Calculated properties

Crystal	Case	Theory	Remark	Result
clean copper (111) surface	reaction HfCp(NMe2)3 → C11H22HfN3* + H* (by C-H scission; HfCp(NMe2)3 = (cyclopentadienyl)tris(dimethylamido)hafnium) at a full inhibitor layer of (dimethylamino)dimethyl(octyl)silane (bound by SiMe2(nOct)(NMe2) → SiC12H28N* + ½ H2; 1.3 per nm²), 1.48 nm² cell	optB88-vdW//r2SCAN+rVV10	not checked against measurements; the inhibitors move aside, over an unknown barrier	transition-state energy relative to the separated reactants 0.48 eV; Ea from the adsorbed state 1.48 eV; ETS(inhibited) − ETS(uninhibited), each at its best site 1.01 eV
a-SiO2 slab with 4.1 surface OH per nm²	reaction O-H* + AlH3(NMe3) → O-AlH2(NMe3)* + H2 (AlH3(NMe3) = trihydrido(trimethylamine)aluminium) at a full inhibitor layer of (dimethylamino)trimethylsilane (bound by SiMe3(NMe2) + H* → SiC3H9* + C2H7N; 2.8 per nm²), less one molecule per cell,, 1.45 nm² cell	ωB97M-V//r2SCAN+rVV10	not checked against measurements; one patch of a glass that a learned potential made; the slab has a lower form	transition-state energy relative to the separated reactants 0.23 eV; Ea from the adsorbed state 0.90 eV; ETS(inhibited) − ETS(uninhibited), each at its best site 0.81 eV; E(adsorbed products) − E(separated reactants) -1.68 eV; net reaction energy with reactants and products at infinite separation -1.82 eV
clean TiN(100) surface	reaction Mo(cht)(CO)3 → Mo(cht)(CO)2* + CO* (Mo(cht)(CO)3 = tricarbonyl(cycloheptatriene)molybdenum) at a full inhibitor layer of acetylacetone (enol) (bound by Hacac → C5H7O2* + ½ H2; 3.4 per nm²), 1.78 nm² cell	optB88-vdW//r2SCAN+rVV10	not checked against measurements; from a constrained structure, not a true saddle	transition-state energy relative to the separated reactants 3.67 eV; ETS(inhibited) − ETS(uninhibited), each at its best site 4.52 eV
a-HfO2 slab with 6.7 surface OH per nm²	reaction O-H* + Y(MeCp)3 → O-Y(MeCp)2* + MeCpH (Y(MeCp)3 = tris(methylcyclopentadienyl)yttrium) at a full inhibitor layer of butanethiol (bound by BuSH + OH* → C4H9S* + H2O; 3.3 per nm²), less one molecule per cell,, 1.19 nm² cell	HSE06-D3(BJ)//r2SCAN+rVV10	not checked against measurements; an unconfirmed saddle; one patch of a glass that a learned potential made	transition-state energy relative to the separated reactants -0.55 eV; Ea from the adsorbed state 0.89 eV; ETS(inhibited) − ETS(uninhibited), each at its best site 0.49 eV
bare Mo(110)	reaction MoF6 → MoF4* + F* + F* at a full inhibitor layer of pyridine (bound by pyridine → C5H4N* + ½ H2; 4.6 per nm²), less one molecule per cell,, 1.54 nm² cell	optB88-vdW//r2SCAN+rVV10	not checked against measurements; an unconfirmed saddle; the inhibitors move aside, over an unknown barrier	transition-state energy relative to the separated reactants -2.66 eV
disordered RuO2 layer on Ru(0001), with 3.8 OH per nm² (a model of ruthenium's native oxide)	reaction AlMe2(OiPr) → AlMe(OiPr)* + Me* (AlMe2(OiPr) = isopropoxodimethylaluminium), 1.57 nm² cell	RPBE//r2SCAN+rVV10	r2SCAN+rVV10 missed its lab check on barriers; a higher saddle may lie on the way; a structure isn't fully relaxed; its electronic state is in doubt; one patch of a glass that a learned potential made; the reference surface relaxed to a lower form	transition-state energy relative to the separated reactants -0.59 eV
clean tungsten (110) surface	reaction HfCpCl3 → Hf(C5H5)Cl2* + Cl* (HfCpCl3 = trichloro(cyclopentadienyl)hafnium) at a full inhibitor layer of aniline (bound by aniline → C6H6N* + ½ H2; 2.7 per nm²), 1.48 nm² cell	optB88-vdW//r2SCAN+rVV10	not checked against measurements; the top may be a constrained point on the way into the layer	transition-state energy relative to the separated reactants -0.70 eV
clean ruthenium (0001) surface	reaction Hf(MeCp)2Me2 → C14H19Hf* + H* (by C-H scission; Hf(MeCp)2Me2 = dimethylbis(methylcyclopentadienyl)hafnium) at a full inhibitor layer of (dimethylamino)trimethylsilane (bound by SiMe3(NMe2) → SiC5H14N* + ½ H2; 1.9 per nm²), 1.57 nm² cell	r2SCAN+rVV10	not checked against measurements; the inhibitors move aside, over an unknown barrier	transition-state energy relative to the separated reactants 0.66 eV; Ea from the adsorbed state 1.41 eV; ETS(inhibited) − ETS(uninhibited), each at its best site 3.38 eV; E(adsorbed products) − E(separated reactants) -0.13 eV
(0001) surface of wurtzite CoO bearing 5.7 bridging OH groups per square nanometre, representing cobalt native oxide	reaction O-H* + Mo(C6H6)2 → O-Mo(C6H6)(C6H6·H)*, 1.40 nm² cell	r2SCAN+rVV10	this method missed its lab check on barriers; a lower path may exist; a structure isn't fully relaxed	transition-state energy relative to the separated reactants 0.82 eV
a-Al2O3 slab with 7.2 surface OH per nm²	reaction O-H* + MoCl5 → O-MoCl4* + HCl at a full inhibitor layer of trimethoxy(phenyl)silane (bound by SiPh(OMe)3 + H* → SiC8H11O2* + CH4O; 1.8 per nm²), 1.11 nm² cell	HSE06-D3(BJ)//r2SCAN+rVV10	not checked against measurements; one patch of a glass that a learned potential made; the slab has a lower form	transition-state energy relative to the separated reactants 0.18 eV; Ea from the adsorbed state 1.14 eV; ETS(inhibited) − ETS(uninhibited), each at its best site 1.62 eV; E(adsorbed products) − E(separated reactants) -0.38 eV; net reaction energy with reactants and products at infinite separation -0.49 eV
amorphous MoO3 with an OH density of 4.1 nm⁻², as a model of native Mo oxide	reaction RuCp2 → C10H9Ru* + H* (by C-H scission, and then H2O leaves to the gas, taking the surface's OH with it; RuCp2 = bis(cyclopentadienyl)ruthenium), 1.46 nm² cell	r2SCAN+rVV10	this method missed its lab check on barriers; a lower path may exist; a spin crossing wasn't calculated; a structure isn't fully relaxed; from a constrained structure, not a true saddle; its electronic state is in doubt; one patch of a glass that a learned potential made; the path was followed in a higher electronic state	transition-state energy relative to the separated reactants 0.32 eV
bare CoSi2(111) slab with a Si-Co-Si top trilayer	reaction MoCl5 → MoCl4* + Cl* at a full inhibitor layer of (dimethylamino)trimethylsilane (bound by SiMe3(NMe2) → SiC5H14N* + H*; 2.7 per nm²), less one molecule per cell,, 1.10 nm² cell	r2SCAN+rVV10	not checked against measurements; from a constrained structure, not a true saddle	transition-state energy relative to the separated reactants -2.85 eV; ETS(inhibited) − ETS(uninhibited), each at its best site 0.40 eV
hydroxylated (-111) surface of monoclinic ZrO2, with 4.5 bridging OH groups per nm²	reaction Mo(cht)(CO)3 → Mo(cht)(CO)2* + CO (Mo(cht)(CO)3 = tricarbonyl(cycloheptatriene)molybdenum), 1.33 nm² cell	ωB97M-V//r2SCAN+rVV10	r2SCAN+rVV10 missed its lab check on barriers; the saddle may be that of another motion	transition-state energy relative to the separated reactants 0.78 eV
amorphous Si3N4 surface with 4.3 NH2 nm⁻² and 4.3 NH nm⁻²	reaction N-H* + Hf(NMe2)4 → N-Hf(NMe2)3* + HNMe2 (Hf(NMe2)4 = tetrakis(dimethylamido)hafnium) at a full inhibitor layer of pinacolborane (bound by HBpin + H* → BC6H12O2* + H2; 1.7 per nm²), less one molecule per cell,, 1.16 nm² cell	HSE06-D3(BJ)//r2SCAN+rVV10	not checked against measurements; its edge-sharing tetrahedra may be unusually reactive; one patch of a glass that a learned potential made; the slab has a lower form	transition-state energy relative to the separated reactants -1.07 eV; ETS(inhibited) − ETS(uninhibited), each at its best site -0.14 eV; E(adsorbed products) − E(separated reactants) -1.26 eV; net reaction energy with reactants and products at infinite separation -0.80 eV